First-principles data

ωB97M-V//r2SCAN+rVV10 predicts that the reaction O-H* + O-Si(SiCl3)Cl2* → (O)2Si(SiCl3)Cl* + HCl (later ligand exchange; following O-H* + Si2Cl6 → O-Si(SiCl3)Cl2* + HCl; the grafted Si is bonded to one O of the surface; SiCl3 = trichlorosilyl) on Si(100) (2×1) dimer surface, one OH and one H per dimer, OH on the same-side atom of successive dimers (surface cell area 1.18 nm²) (remark: not checked against measurements; may be largely strain) has a reaction energy with products at infinite separation of 0.53 eV and an energy change of reaction up to the adsorbed products of 0.67 eV.
RPBE//rev-vdW-DF2 gives the elementary step NH3* → NH2* + H* on NH-covered Mo(110) with 12.5 preadsorbed NH per nm² (1.12 nm² surface supercell) (remark: not checked against measurements) a reaction energy for separately adsorbed reactants and products of -0.24 eV.
RPBE//r2SCAN+rVV10 gives the removal of one surface atom as HfCl4(g) on initially bare amorphous HfO2, after replacing 2.5 O per nm² by 2 Cl each (1.20 nm² cell) (remark: not checked against measurements; a rebuilt layer, which a real surface needn't reach; an upper bound; one patch of a glass that a learned potential made) a removal energy at the easiest site found, with any ligands taken from the surface of 3.16 eV.
LAK on r2SCAN geometries gives an O atom (bonded to 2 In and 1 Zn; 2.85 Å from the defect) at interstitial H (charge -1; as a hydroxyl; nearest metals Zn at 2.6 Å, Zn at 2.7 Å, Zn at 2.8 Å, In at 2.9 Å and In at 3.3 Å) in a-InGaZnO4 (cooling rate 270 K/ps) (remark: such values missed their lab check; a learned potential made the glass; metals trap two of the electrons, and in HSE06 such forms are almost never as stable as charge +1; includes a lasting rearrangement of the glass) a ¹⁷O quadrupole coupling C_Q (eQV_zz/h) of 3.88 MHz.
RPBE on rescaled r2SCAN geometries gives the N-N pair (interstitial N) in Ru (space group P6_3/mmc, No. 194) (96-site supercell, pair separation 3.54 Å, 1 common host neighbor, each N coordinated by 6 Ru) (remark: not checked against measurements) a binding energy Eb (positive values indicate an attractive interaction) of -0.109 eV.
PBE0-D3(BJ) on r2SCAN+rVV10 geometries predicts that one Xe atom in low-density SiO2 glass (bottleneck of one cell, ring = 9 Si + 9 O, d(bottleneck center–nearest atom) = 2.56 Å in the unperturbed host, guest–host d_min = 2.98 Å for Xe···O) (remark: not checked against measurements; the glass is a bond-switching model) has a percolation barrier for permeation through the glass, measured from the free gas of 0.39 eV and a diffusion energy barrier ΔE_diff (top of the easiest pathway through the glass, with the lowest-energy site as zero) of 0.78 eV.
DFT-HSE06 gives Zn_{Zr} in ZrSiO4 (space group I4_1/amd, No. 141) (chemical potentials referenced to the elemental phases) (remark: a hybrid suits this metal reservoir poorly; not checked against measurements) a defect formation energy at mid-gap of 8.03 eV, a favored charge state for the Fermi level at the gap center of -2 e, a defect formation energy ΔHD,q (q = 0, EF = EV) of 12.08 eV and a defect formation energy ΔHD,q (q = -2, EF = EV) of 14.48 eV.
DFT-r2SCAN predicts that Au_{i} in β-Si3N4 (at the lowest point of the migration energy curve) (remark: not checked against measurements) has a charge-state +1 relaxation volume, Fermi level pinned to the valence band edge of 4.9 Å^3 and a trace of the relaxation volume tensor for q = +1, EF at the CBM of 7.2 Å^3.
DFT-HSE06 predicts that La on Zn's site in wurtzite ZnO (space group P63mc) (charge +1) has a distance between La and its 3 nearest O neighbours of 2.23 Å, a La–O bond-stretching force constant (3 nearest O neighbours) of 8.8 eV/Å², a d(La–O) for the 4th nearest O atom of 2.28 Å and a k_stretch(La–O) for the 4th nearest O of 7.0 eV/Å².